Calculated properties

When Y2Ga2Se in R-3m, rhombohedral is calculated with r²SCAN, the cell volume per atom is 22 Å3/atom.

When Na2TlBr5 in Cmcm, orthorhombic is calculated with r²SCAN+rVV10, the average electron effective mass is 0.42 m_0.

We ran r²SCAN shifted to the HSE06 gap on Na5MoO4N in Cmcm, orthorhombic and found that its direct-transition absorption onset at α = 1 × 10⁴ cm⁻¹ is 4.21 eV, its calculated absorption onset relative to the band gap is 0.12 eV, its direct-transition absorption onset at α = 10 × 10⁴ cm⁻¹ is 4.36 eV, its α_direct at λ = 589 nm is 0.00 per μm and its ideal solar cell efficiency η (thickness L = 0.5 μm, direct absorption) is 0.0 %.

When RbCrTe2 in R3m, rhombohedral is calculated with r²SCAN+rVV10, the magnetization is 0.29 T.